methylated amorphous SiO2 with 2.8 × 10¹⁴ Si-CH3/cm² and 1.4 × 10¹⁴ OH/cm² (SiOCH model), reaction O-H* + HBpin → O-B(pin)* + H2 (HBpin = pinacolborane), 1.45 nm² surface unit cell, gas-phase pressure of 10 Pa
functional: transition-state theory on HSE06-D3(BJ)//r2SCAN+rVV10
remark: r2SCAN+rVV10 missed its lab check on sticking probabilities; one patch of a glass that a learned potential made; the slab may have a lower form
log10 of the net rate per site in s⁻¹ at 150 °C, ignoring competing reactions: -11.2
log10 of the net rate per site in s⁻¹ at 250 °C, ignoring competing reactions: -9.2
log10 of the net rate per site in s⁻¹ at 350 °C, ignoring competing reactions: -7.9
log10 of the net rate per site in s⁻¹ at 450 °C, ignoring competing reactions: -6.9